Calculated properties

## hexagonal Ge3As2Te6 (P6_3mc)
rev-vdW-DF2 results
atomic volume: 27.7 Å³/atom

## rhombohedral Mg2Ga3IrO8 (R-3m)
r2SCAN results
atomic volume: 10.7 Å³/atom